First-principles data

Crystal & Space group & Method & Lowest optical phonon at the zone centre (negative if imaginary) [cm⁻¹] \\
\hline
KCaPO4 & P21/c & r2SCAN & 36.08 \\